Simulation summary

[PBEsol] TaSnS4, sheet (remark: doubtful): D(E) averaged from about 0.4 eV below to about 0.4 eV above EF = 0.305 states/eV per atom
[r2SCAN+D3(BJ)] HfPtSe₂Te₂ in #156, neutral tellurium interstitial, 24-site supercell: D(E) averaged from about 0.4 eV below to about 0.4 eV above EF = 0.309 states/eV per atom
[MS2] Na₂Zn₂AsSb in #99 (remark: doubtful): D(E) averaged from about 0.4 eV below to about 0.4 eV above EF = 0.059 states/eV per atom
[PBEsol] Ni2B in I4/mcm, Co substituting for Ni, 6.25% Co: D(E) averaged from about 0.4 eV below to about 0.4 eV above EF = 0.699 states/eV per atom